Calculated properties

- NbAl3 (space group I4/mmm), Ca migration by the vacancy mechanism, on Al's site, paired with a vacancy of Al: DFT-r2SCAN Q_Bader(Ca), lowest-energy state 1.07 e, magnetic moment of Ca in the lowest-energy state 0 Bohr magnetons, ground-state relaxation volume 11.1 Å³, d_min(Ca-Nb) in the lowest-energy configuration 2.85 Å, d_min(Ca-Al) in the lowest-energy configuration 2.92 Å
- third transition state in the aqueous cleavage of the Hf-O bond of Hf(OH)3-OAl(OH)2(H2O) (a cluster model of doped or mixed HfO2) by H2O2 (keeping its O-O bond), 3 further explicit waters, etchant at 1 mol/L, a path on which the metal first binds the new group; at this point: 3 H transfers: ωB97M-V/SMD//B3LYP-D4 bond order (Wiberg) of the Hf–O linkage to the departing fragment 0.39, IAO net charge q(Hf) of the central atom 1.70 e, intrinsic atomic orbital (IAO) charge of the departing oxygen -0.86 e
- zinc-blende GaAs (space group F4̄3m, #216), hydrogen-nitrogen pair (Hᵢ–N_As), charge 0, C3v symmetry, local vibrational mode: the 3rd highest of 4, 2-fold degenerate: DFT-r2SCAN KE(defect N)/KE(mode) 0.88, KE(defect H)/KE(mode) 0.04, fraction of the mode's kinetic energy on a Ga atom 2.05 Å from the defect's N atom (largest fraction among 3 such atoms) 0.03, 2nd highest kinetic energy distribution (KED) fraction among the 3 gallium atoms 2.05 Å from the defect's nitrogen 0.03, mode KE fraction on one Ga at 2.05 Å from defect N (3rd highest of 3 values) 0.03
- reaction Sc(Me-amd)Cp2* → Sc(Me-amd)(Cp)* + (Cp)* on Al/Sc-terminated Al3Sc(111) precovered with 2.0 (Cp) per nm², 2.03 nm² cell, Me-amd: N,N'-dimethylacetamidinate: RPBE//rev-vdW-DF2 (remark: the path may rise further; any barrier to entering the layer is left out; only an estimate, as no saddle converged) apparent activation energy relative to the gas-phase reactant 1.80 eV
- substrate-free Hf₀.₅Zr₀.₅O₂ film 6 cation layers thick, cut parallel to the (101) plane of the tetragonal P42/nmc crystal, indices on a 3.6×3.6×5.2 Å cell, alternating Hf and Zr planes, no adsorbates, 2 Sc substituting Hf plus 1 O vacancy per 45 Å² supercell, dopants in the mid-film layers: r2SCAN+rVV10 (remark: not checked against measurements; the doped film is only metastable; the k-mesh can miss a band edge) ionization energy of the surface with the higher vacuum level 7.15 eV, ionisation potential referenced to the lower of the two faces' vacuum levels 6.78 eV, depth of the conduction band minimum below the higher of the two surface vacuum levels 2.90 eV, electron affinity (E_vac − EC), lower-E_vac surface 2.54 eV, calculated energy band gap (counting any surface states) 4.2 eV
- bare β-Si₃N₄ (0001) surface, Si atom (in C6H14NSi; bonded to 2 H and N, and to N of the surface) of reacted SiH3(NiPr2) (split into C6H14NSi (on N and Si), H (on Si) and 2 × H (on N)), surface coverage 0.67 nm⁻²: r2SCAN ΔSCF on r2SCAN+rVV10 geometries (remark: not checked against measurements; the surface is metastable, as it has a lower form; other products may be lower) Si 2p3/2 binding energy shift relative to Si bonded to 3 H and N in gas-phase SiH₃(NiPr₂) 0.08 eV, initial-state Si 2p3/2 core-level binding-energy shift (reference: Si bonded to 3 H and N in gaseous SiH₃(NiPr₂)) 1.35 eV, final-state part of the Si 2p3/2 binding-energy shift vs. Si bonded to 3 H and N in gas-phase SiH₃(NiPr₂) -1.27 eV
- N3≡Ga• + SH near the polar-face SiO₂/Al₀.₂₅Ga₀.₇₅N interface, interface 1: metal-face Al₀.₂₅Ga₀.₇₅N(0001)/SiO₂, 0.6 Å into Al₀.₂₅Ga₀.₇₅N: HISS (remark: one site in one model; the site was built around H, so may be tight; a lower structure may be missing; the passivant also bonds to other atoms; a nearby site is lower; a lower state of another sort isn't counted; its depth differs with its charge; not checked against measurements) energy released on binding a free SH radical (positive if bound), charge 0 throughout 2.76 eV, Eb relative to an isolated SH radical (positive if bound), EF at midgap of Al₀.₂₅Ga₀.₇₅N 1.48 eV, E_bind (> 0 for bound) with respect to free SH•, EF at CBM(Al₀.₂₅Ga₀.₇₅N) 2.41 eV
- solid In(C13H30N3S)(Me)2 (C13H30N3S has SMILES CC(C)(C)N=S(C)(=NC(C)(C)C)[N-]C(C)(C)C), hypothetical P21/c molecular crystal with the packing of its Al counterpart, primitive cell with Z = 8, disorder represented by an ordered model: rev-vdW-DF2 (remark: the real compound may be bridged, and far less volatile) dens. 1.328 g/cm^3, lattice constant along the unique axis 16.174 Å